Calculated properties

formula	symmetry	case	functional	calculated band gap [eV]
Y3NiGa3Si2	P-62m	(10-10) surface, 11.8 Å film	HSE06	0.00